Computed values

C2 In1 V1 (space group R3m) by DFT-PBEsol -> atomic volume 14 Å³/atom